Simulation summary

[RPBE] LaLuO3 (P3m1) (remark: doubtful): hole mass (harmonic mean over directions) = 1.166 m_e
[DFT (r2SCAN)] LiSbOSe (R3m, #160), on the lattice of LiSbOS: hole mass (harmonic mean over directions) = 0.541 m_e
[rev-vdW-DF2] Al3B5N8 (Imm2, #44) (remark: doubtful): hole mass (harmonic mean over directions) = 1.137 m_e
[PBE+D3(BJ)] Mg2AsI (R3m) (remark: doubtful): hole mass (harmonic mean over directions) = 0.344 m_e
[DFT-PBEsol] Ge2SiN4 (Cc, #9), at 4 GPa (remark: doubtful): hole mass (harmonic mean over directions) = 1.274 m_e
[AM05] Sc2InAlN4 (Cm): hole mass (harmonic mean over directions) = 0.475 m_e
[DFT-PBEsol] BaSrHfZrO6 (Pmmm), +1.5% shear strain between [001] and [010] (remark: doubtful: the cells may differ in a second way, such as a distortion that only some of them made, so their differences needn't come from the stated change): hole mass (harmonic mean over directions) = 1.203 m_e, energy relative to the unstrained cell = -1.936 meV/atom, shear stress = 1.118 GPa
[DFT-PBE] Na2CuF4 (P2_1/c, #14) (remark: doubtful): hole mass (harmonic mean over directions) = 7.994 m_e
[DFT (r2SCAN)] AlGa3P4 (P-43m): hole mass (harmonic mean over directions) = 0.263 m_e
[DFT-PBE] Pb2TiSnO6 (Fm-3m): hole mass (harmonic mean over directions) = 0.537 m_e
[DFT-PBE] GaScO3 (P3m1, #156): hole mass (harmonic mean over directions) = 1.104 m_e
[DFT (LDA)] GaBN2 (P3m1, #156): hole mass (harmonic mean over directions) = 0.723 m_e
[PBEsol+U] HgZn5S6 (P3m1): hole mass (harmonic mean over directions) = 0.584 m_e
[DFT-PBEsol] ScInSi2O7 (C2, #5), +2.25% shear strain between [010] and [001]: hole mass (harmonic mean over directions) = 2.198 m_e, energy relative to the unstrained cell = 1.579 meV/atom, shear stress = 1.893 GPa
[DFT-PBE] Mg2Zn3STe4 (Cm) (remark: doubtful): hole mass (harmonic mean over directions) = 0.280 m_e
[DFT-PBE] Cd6HgTe7 (R3m) (remark: doubtful: the gap is so narrow that the bands may be inverted): hole mass (harmonic mean over directions) = 0.078 m_e
[DFT (r2SCAN)] Y2SiGeO7 (Cm, #8), -1% uniaxial strain along [010] (remark: doubtful): hole mass (harmonic mean over directions) = 2.703 m_e
[DFT-PBEsol] LaH2F (P6/mmm, #191) (remark: doubtful): hole mass (harmonic mean over directions) = 0.357 m_e
[DFT (r2SCAN)] SrC2N2Se2 (C2/c), on the lattice of SrC2N2S2 (remark: doubtful): hole mass (harmonic mean over directions) = 1.417 m_e
[PBE+D3(BJ)+SOC] InS, atomically thin sheet, +1.2% uniaxial strain along a shortest lattice vector (remark: doubtful): hole mass (harmonic mean over directions) = 4.393 m_e
[PBE+D3(BJ)] WMoS4 (R3m), +3% biaxial strain in the (0001) plane, other dimensions held: hole mass (harmonic mean over directions) = 0.601 m_e, energy relative to the unstrained cell = 26.40 meV/atom, mean in-plane stress, positive in tension = 7.951 GPa
[DFT-PBE] NaLaZr2O6 (Pmma, #51) (remark: doubtful): hole mass (harmonic mean over directions) = 1.161 m_e
[DFT-PBEsol] SrCaPbTiO6 (I-4, #82), -0.75% biaxial strain in the (001) plane (remark: doubtful): hole mass (harmonic mean over directions) = 5.235 m_e
[DFT-PBEsol] high quartz (SiO2), +0.75% uniaxial strain along [1-100] (remark: doubtful): hole mass (harmonic mean over directions) = 2.441 m_e